Computed values

formula; space group; case; theory; remark; result; expt.
hexagonal LiIO3; -; -2% biaxial strain in the (0001) plane; PW91; -; calculated smallest direct gap 2.680 eV; -
Au2Ge; P63/mmc; -; PBEsol; -; density of states within about 0.2 eV of the Fermi level 0.285 states/eV per atom; -
WMoS4; -; sheet; LAK; -; electron affinity 4.04 eV; -
PbAs2S4; Pnma; at 3 GPa; PBE; -; "longest distance from As to its first shell of neighbours 2.649 Å; change in volume -9.796 %"; -
CoNi4Si10; R-3m; at 6 GPa; PBE; -; volume 12.9 Å³ per atom; -
B3As2Sb; P3m1; -0.8% uniaxial strain along [0001]; HSE06@PBE; -; calculated band gap 1.32 eV; -
FeIr6Pt; P4/mmm; -; MACE-MPA-0 (machine-learned potential); -; formation energy 0.02 eV per atom; -
GaAlNAs; P3m1; +1% biaxial strain in the (0001) plane; PBE; -; "density of states within about 0.2 eV of the Fermi level 0.135 states/eV per atom; energy relative to the unstrained cell 1.821 meV/atom; mean in-plane stress, positive in tension 1.631 GPa"; -
K2AgAlCl6; Fm-3m; +0.8% biaxial strain in the (001) plane; GLLB-SC; doubtful; hole mass (harmonic mean over directions) 1.058 m_e; -
TiCoCuPt; P4mm; -; PET-OMat-S (machine-learned potential); -; formation energy -0.27 eV per atom; -
α-HgI2; P42/nmc; +2.4% biaxial strain in the (001) plane; PBE+D3(BJ); without LO-TO splitting; highest zone-center phonon frequency 126 cm⁻¹; "unstrained HgI2 (red, P42/nmc): highest zone-centre phonon 144 cm⁻¹ (single crystal, B1g mode; some weaker modes not observed, Raman)"
TiN; Fm-3m; on the lattice of HfN; LDA (VWN); -; "density of states within about 0.2 eV of the Fermi level 0.542 states/eV per atom; mean Fermi velocity 5.808 10⁵ m/s"; -